Computed values

Within rev-vdW-DF2, the reaction MoCp2* → Mo(cyclo[CCHCHCHCH])(Cp)* + H* on Mo(321) is found to have a breaking C-H bond distance at the TS of 1.64 Å, a ν‡ (magnitude of the imaginary frequency, fixed slab) of 1019 cm⁻¹, a q_Bader(ads) at the TS of -1.82 e and a ZPVE correction to the forward barrier height of -0.16 eV.

the As–Hg pair (neutral atoms, isolated) (lowest-energy electronic solution found, vs. two non-interacting atoms) was studied in scalar-relativistic CCSD(T) (remark: not checked against measurements), where its pair potential V(r) at r = 0.5 Å equals 3158.6 eV, its pair potential V(r) at r = 0.6 Å equals 1665.9 eV, its pair potential V(r) at r = 0.7 Å equals 949.8 eV, its pair potential V(r) at r = 0.8 Å equals 574.6 eV, its pair potential V(r) at r = 0.9 Å equals 356.7 eV and its pair potential V(r) at r = 1 Å equals 223.5 eV.

the reaction NH2* → NH* + H* on Co/Si-terminated CoSi(100) was studied in rev-vdW-DF2 (remark: not checked against measurements), where its ΔrE for separately adsorbed species equals 0.60 eV.

gaseous Co(iPr-fmd)2 (iPr-fmd: N,N'-diisopropylformamidinato) was studied in ωB97M(2)//PBE0-D3(BJ), where its energy of the doublet relative to the quartet equals -0.8 kJ/mol.